Simulation summary

Formula  Case  Functional  Remark  Result
two-atom system of uncharged Cd and Sn in free space  ΔE = E_pair − ΣE_atom, lowest electronic state identified  scalar-relativistic PBE0  not checked against measurements  pair interaction energy at an interatomic distance of 0.35 Å 9050.7 eV; pair interaction energy at an interatomic distance of 0.4 Å 6268.2 eV; pair interaction energy at an interatomic distance of 0.45 Å 4546.9 eV; pair interaction energy at an interatomic distance of 0.5 Å 3390.3 eV; pair interaction energy at an interatomic distance of 0.6 Å 1930.1 eV; pair interaction energy at an interatomic distance of 0.7 Å 1112.5 eV
an isolated pair of neutral Si and Ba atoms  lowest electronic state found, relative to the separate atoms  scalar-relativistic Hartree-Fock  not checked against measurements  pair interaction energy at an interatomic distance of 1.2 Å 78.39 eV; pair interaction energy at an interatomic distance of 1.3 Å 54.45 eV; pair interaction energy at an interatomic distance of 1.4 Å 37.48 eV; pair interaction energy at an interatomic distance of 1.5 Å 25.69 eV; pair interaction energy at an interatomic distance of 1.6 Å 17.61 eV; pair interaction energy at an interatomic distance of 1.8 Å 8.392 eV
two-atom system of uncharged Rb and Os in free space  ΔE = E_pair − ΣE_atom, lowest electronic state identified  scalar-relativistic r2SCAN  not checked against measurements  pair interaction energy at an interatomic distance of 0.35 Å 9544.7 eV; pair interaction energy at an interatomic distance of 0.4 Å 6562.2 eV; pair interaction energy at an interatomic distance of 0.45 Å 4624.1 eV; pair interaction energy at an interatomic distance of 0.5 Å 3285.9 eV; pair interaction energy at an interatomic distance of 0.6 Å 1729.9 eV; pair interaction energy at an interatomic distance of 0.7 Å 987.8 eV
an isolated pair of neutral F and La atoms  lowest electronic state found, relative to the separate atoms  scalar-relativistic CCSD(T)  not checked against measurements  pair interaction energy at an interatomic distance of 1.2 Å 21.26 eV; pair interaction energy at an interatomic distance of 1.3 Å 10.67 eV; pair interaction energy at an interatomic distance of 1.4 Å 3.978 eV; pair interaction energy at an interatomic distance of 1.5 Å -0.360 eV; pair interaction energy at an interatomic distance of 1.6 Å -3.183 eV